First-principles data

- Pd2SeS (P42): vdW-DF-cx theoretical band-gap energy 0.00 eV
- ScIn2N3 (Immm), (010) surface, 11.6 Å film: DFT (PBEsol) γ_surf 0.95 J m-2
- Y6SiS5 (C2/m), bismuth incorporated on the yttrium sublattice (Bi_Y) (site 1 of 2), sublattice concentration 1/18: optPBE-vdW density of electronic states g(E) within roughly 0.4 eV on either side of the Fermi level 0.352 states/eV per atom
- Na4Zr2Ge4SO13 (P1): hybrid DFT (HSE06) theoretical largest energy gap near the Fermi level 4.962 eV, theoretical ε(lowest unoccupied) − ε(highest occupied) 4.962 eV